DFT results

[r2SCAN+U] TlFeBr2F (space group P4/mmm, #123): abs(m_spin) on Fe (SOC) = 3.36 μB
[r2SCAN+U] MnVWO6 (space group P-1, #2): abs(m_spin) on Mn (SOC) = 4.23 μB, abs(m_spin) on V (SOC) = 0.77 μB
[r²SCAN] Ti5PdPt4 (space group P4/mmm, #123): abs(m_spin) on Ti (SOC) = 0.60 μB
[r²SCAN] HfCuAu (space group P4/mmm, #123): abs(m_spin) on Hf (SOC) = 0.13 μB
[r2SCAN+rVV10] RbAgPuSeS2 (space group P2_1/m, #11): abs(m_spin) on Pu (SOC) = 3.94 μB, net μ_spin (SOC) = 3.89 μB per formula unit
[r2SCAN+U] In3PuBr6 (space group P2_1/c, #14): abs(m_spin) on Pu (SOC) = 4.64 μB, net μ_spin (SOC) = 4.85 μB per formula unit
[r²SCAN] Ni3Pt (space group Pnma, #62): abs(m_spin) on Pt (SOC) = 0.30 μB, net μ_spin (SOC) = 2.73 μB per formula unit
[r²SCAN] NiAu8Zn2 (space group C2/m): abs(m_spin) on Ni (SOC) = 0.37 μB